Simulation summary

vdW-DF-C09 gives Y₈P₃Se₄S [R3̄m, no. 166] a density of states within about 0.4 eV of the Fermi level of 0.347 states/eV per atom.

r2SCAN meta-GGA gives the neutral Va(O) defect (site 1 of 3) in BaNbP₂O₈ [C2/m, no. 12] (36 atoms/cell) a density of states within about 0.4 eV of the Fermi level of 0.306 states/eV per atom.

r2SCAN meta-GGA predicts that Pt2NiCu4 [C2/m] has a density of states within about 0.4 eV of the Fermi level of 0.604 states/eV per atom.

rev-vdW-DF2 predicts that TaWO4 [Cm] (remark: doubtful: the average over energy may be far from the value at the Fermi level itself, and can even change the other way) has a density of states within about 0.4 eV of the Fermi level of 0.378 states/eV per atom.

DFT (PBEsol) gives ZrCoSi [P2₁/m, no. 11] a density of states within about 0.4 eV of the Fermi level of 0.725 states/eV per atom, a shear modulus (Hill average) of 86.50 GPa, a Young's modulus (Hill average) of 224.4 GPa, a Poisson's ratio (Hill average) of 0.297, a longitudinal speed of sound in a polycrystal of 6.611 km/s and a transverse speed of sound in a polycrystal of 3.551 km/s.

HSE06 hybrid DFT gives the Nb(Hf) defect in HfCr₂Al₅ [C2/m, no. 12] (substitution level 1/4) a density of states within about 0.4 eV of the Fermi level of 0.240 states/eV per atom, a spin polarisation near the Fermi level of -10.03 %, a net spin moment of the cell of 28.65 μB and a largest spin moment on one atom of 3.646 μB.

r2SCAN meta-GGA predicts that the neutral Va(N) defect (site 3 of 6) in TaW₄MoN₆ [P3m1, no. 156] (48 atoms/cell) has a density of states within about 0.4 eV of the Fermi level of 0.608 states/eV per atom.

HSE06 hybrid DFT gives the La(Sr) defect in SrMg₂Au [Cmcm, no. 63] (substitution level 1/8) a density of states within about 0.4 eV of the Fermi level of 0.468 states/eV per atom.

r²SCAN+SOC predicts that a neutral Ta-on-Nb antisite (site 2 of 5) in TaNb14Sn [P4/mmm] (32-atom cell) has a density of states within about 0.4 eV of the Fermi level of 1.095 states/eV per atom.

r²SCAN+SOC predicts that the neutral Sc(In) defect in ScPd₅In₂ [I4/mmm, no. 139] (32 atoms/cell) has a density of states within about 0.4 eV of the Fermi level of 0.314 states/eV per atom.

DFT (PBEsol) predicts that PtAgCu₃ [I4mm, no. 107] has a density of states within about 0.4 eV of the Fermi level of 0.424 states/eV per atom.

r2SCAN meta-GGA gives Ge₂Si₅C₅ [P3m1, no. 156] a density of states within about 0.4 eV of the Fermi level of 0.099 states/eV per atom.

AM05 predicts that Ti₄V₃C₃N₄ [R3m, no. 160] has a density of states within about 0.4 eV of the Fermi level of 0.503 states/eV per atom.

r²SCAN+D3(BJ) gives Sc₂TiSnN [P4/mmm, no. 123] a density of states within about 0.4 eV of the Fermi level of 0.771 states/eV per atom.

DFT-LDA predicts that the Mo(Rh) defect in Rh (substitution level 1/27) has a density of states within about 0.4 eV of the Fermi level of 1.259 states/eV per atom.

OFR2 gives the As(Ni) defect in beta1-Ni₃Si (substitution level 1/24) a density of states within about 0.4 eV of the Fermi level of 0.592 states/eV per atom.